crystal  space group  functional  result
SrNi2P4 (strontium nickel phosphide)  Fddd  DFT-r2SCAN  mean linear CTE at 300 K 10.9 10⁻⁶/K; average linear CTE (300–1000 K) 12.1 10⁻⁶/K; coefficient of thermal expansion at 300 K in the full quasiharmonic approximation 11.5 10⁻⁶/K; electronic contribution to the CTE 0.1 10⁻⁶/K; average Gruneisen parameter at 300 K 1.58; (∂P/∂T)_V at 300 K 3.5 MPa/K
YScO3 (yttrium scandate)  Ibca  DFT-r2SCAN  mean linear CTE at 300 K 7.6 10⁻⁶/K; average linear CTE (300–1000 K) 9.0 10⁻⁶/K; coefficient of thermal expansion at 300 K in the full quasiharmonic approximation 7.9 10⁻⁶/K; average Gruneisen parameter at 300 K 1.49; (∂P/∂T)_V at 300 K 3.6 MPa/K; ΔV_ZP/V_static 0.70 % of volume